Computed values

ωB97X-D3(BJ) run on insertion AlH(CH₃)₂(g) + SiH₂(g) → AlH(SiH₂CH₃)(CH₃)(g) finished: Al Hirshfeld charge (product) = 0.45 e, Si Hirshfeld charge (product) = 0.14 e
ωB97X-D3(BJ) run on the gas-phase reaction Al(CH3CH(CH3)O)(CH3)2 + cyclo[OSiH2OSiH2OSiH2] → Al(OSiH2OSiH2OSiH2OCH(CH3)2)(CH3)2, second reactant: a molecular model of a siloxane ring of three Si; surface modeled: silica (remark: the new group bends back onto the metal, which a surface may not allow; the bond is only partly broken in the product) finished: Al Hirshfeld charge (product) = 0.48 e, Hirshfeld partial charge on Si at the reaction center of the product = 0.49 e
ωB97X-D3(BJ) run on insertion AlCl₃(g) + SiCl₂(g) → Al(SiCl₃)Cl₂(g) finished: Al Hirshfeld charge (product) = 0.46 e, Si Hirshfeld charge (product) = 0.20 e
ωB97X-D3(BJ) run on gas-phase reaction Al(CH3)3 + cyclo[NHSiH2NHSiH2] → Al(NHSiH2NHSiH2CH3)(CH3)2, second reactant: a molecular model of a silazane ring of two Si; surface modeled: silicon nitride (remark: the new group bends back onto the metal, which a surface may not allow) finished: Al Hirshfeld charge (product) = 0.48 e, Hirshfeld partial charge on Si at the reaction center of the product = 0.40 e
ωB97X-D3(BJ) run on gas-phase reaction Al(CH3CH(CH3)O)(CH3)2 + cyclo[OSiH2OSiH2OSiH2OSiH2] → Al(OSiH2OSiH2OSiH2OSiH2CH3)(CH3CH(CH3)O)(CH3), second reactant: a molecular model of a siloxane ring of four Si; surface modeled: silica (remark: the new group bends back onto the metal, which a surface may not allow) finished: Al Hirshfeld charge (product) = 0.52 e, Hirshfeld partial charge on Si at the reaction center of the product = 0.45 e
ωB97X-D3(BJ) run on gas-phase reaction Al(CH3CH(CH3)O)(CH3)2 + Si(O)(OSiH3)2 → Al(OSi(OSiH3)2(OCH(CH3)2))(CH3)2, second reactant: a molecular model of a silanone, which is an Si=O; surface modeled: silica (remark: the new group bends back onto the metal, which a surface may not allow) finished: Al Hirshfeld charge (product) = 0.55 e, Hirshfeld partial charge on Si at the reaction center of the product = 0.59 e